Calculated properties

formula & space group & system & theory & remark & result & expt. \\
\hline
AsOF & Pnma & - & RPA@r²SCAN & doubtful: it includes the strain energy of another functional's geometry & relative energy E$_{rel}$ (reference: P21 structure) 66.27 meV/atom & - \\
cubic ZrOs$_{2}$Sn & No. 225 & - & DFT (LDA) & - & Poisson's ratio (Voigt–Reuss–Hill average) 0.291; longitudinal sound velocity v$_{l}$ (polycrystalline) 5.242 km s⁻¹; aggregate shear-wave velocity V$_{S}$ 2.845 km s⁻¹; Θ$_{D}$ (elastic) 371.0 K & - \\
monoclinic Fe$_{3}$Pd$_{3}$Pt$_{2}$Ni$_{2}$ & No. 6 & - & EAM (force field) & without LO-TO splitting & top zone-centre optical mode 285 cm⁻¹ & - \\
InGaAl8As4P6 & Pm & -1.5% biaxial strain in the (001) plane & GW (G0W0@PBEsol) & - & calculated band gap E$_{g}$ 1.7 eV & - \\
tetragonal Mn$_{2}$AlZn & No. 123 & - & LAK & - & atomic volume 15 A^3/atom & - \\
MnCoNbSi2 & I-4m2 & - & DFT-PBEsol & not the ground state & stiffness matrix element C44 90.31 GPa; Poisson's ratio (Voigt–Reuss–Hill average) 0.334; longitudinal sound velocity v$_{l}$ (polycrystalline) 6.780 km s⁻¹; aggregate shear-wave velocity V$_{S}$ 3.387 km s⁻¹; Θ$_{D}$ (elastic) 482.3 K & - \\
tetragonal LaY$_{4}$ & No. 87 & - & rVV10 & - & N(E) within ~0.2 eV of E$_{F}$ 1.712 states/eV per atom & - \\
hexagonal MnAl$_{2}$Sn & No. 194 & - & DFT-PBEsol & - & N(E) within ~0.2 eV of E$_{F}$ 0.680 states/eV per atom & - \\
triclinic WMo$_{2}$ & No. 2 & - & DFT-PBEsol & - & N(E) within ~0.2 eV of E$_{F}$ 0.571 states/eV per atom & - \\
orthorhombic Hf$_{2}$Zr$_{4}$FeSn$_{2}$ & No. 38 & - & DFT-r2SCAN & - & atomic volume 21 A^3/atom & - \\
CaLaCo4As4 & P4/mmm & - & DFT-r2SCAN & - & atomic volume 17 A^3/atom & - \\
orthorhombic SnBrI & No. 62 & (001) biaxial strain, ε = +1% & evGW0@PBEsol & - & calculated band gap E$_{g}$ 3.4 eV & - \\
trigonal Ba$_{3}$FeTa$_{2}$O$_{9}$ & No. 164 & (0001) biaxial strain, ε = +1.5% & PBEsol+DMFT & - & max. long-lived d moment (PM state) 3.850 μ_B; largest unscreened (instantaneous) d-shell local moment 3.873 μ_B & - \\
monoclinic Pd$_{3}$PtNi$_{6}$ & No. 8 & Cm ordering, 36% unlike pairs & EAM (force field) & - & E − E(Pm order, 54% unlike pairs) -9.564 meV/atom & - \\
AgTlTe2 & I-42d & - & TM & - & formation enthalpy 0.0 eV per atom & AgTlTe2 (phase not stated): formation enthalpy -71.5 kJ/mol, or -0.185 eV/atom (298 K, EMF) \\
tetragonal S & No. 136 & pressure: 4 GPa & TASK & doubtful & N(E) within ~0.2 eV of E$_{F}$ 0.505 states/eV per atom; Fermi velocity averaged over the Fermi surface 5.905 10⁵ m/s & - \\